Simulation summary

We ran r²SCAN on InMnCrC (space group P-3m1, #164) and found that its In 5p PDOS per atom integrated over occupied states is 2.3, its In 5p-band center vs. E_F (occupied states) is -3.67 eV, its C 2p PDOS per atom integrated over occupied states is 3.4 and its C 2p-band center vs. E_F (occupied states) is -4.85 eV.

When PtFeZr4 (space group P4/mcc, #124) is calculated with r²SCAN, the zirconium site moment is -0.09 Bohr magnetons and the iron site moment is 2.18 Bohr magnetons.

When CaV2O9P2 (space group Pnma, #62) is calculated with r²SCAN+U, the band-gap shift per unit pressure is 6.9 meV/GPa, the calculated band gap volume deformation potential is -0.62 eV, the calculated volume deformation potential of the minimum direct band gap is -0.62 eV, the slope of ln(magnetic moment) vs. ln(volume) is 0.08 and the bulk modulus (K) is 90.3 GPa.

When ScBi2Tl3S6 (space group C2/m, #12) is calculated with r²SCAN+rVV10, the Sc 3d PDOS per atom integrated over occupied states is 1.6, the S 3p PDOS per atom integrated over occupied states is 4.7 and the occupied S 3p band center relative to the valence band maximum is -2.59 eV.